Calculated properties

At the DFT (PBEsol) level, a neutral In-on-Al antisite defect (InAl) in InGaAl2N4 in P-42m, #111 (relative to the pure elements, supercell of 32 atoms) shows a defect formation enthalpy ΔHf of 3.10 eV.